First-principles data

crystal; case; functional; remark; integrated IR absorption intensity per cell, summed over both in-plane polarisations [km/mol]
a-SiO₂ surface at a coverage of 4.1 OH/nm²; band of the umbrella of CH3 bonded to O (2 modes per cell) at the reacting site after the step O-H* + O-Hf(OMe)3* → (O)2Hf(OMe)2* + MeOH (earlier: Hf(OMe)4 monomer binds at O-H and loses OMe as MeOH), supercell cross-section 1.5 nm²; GGA-PBEsol; "not checked against measurements; one small patch, and a learned potential made the glass; the product may have lower forms; rough, from few k-points"; 7.8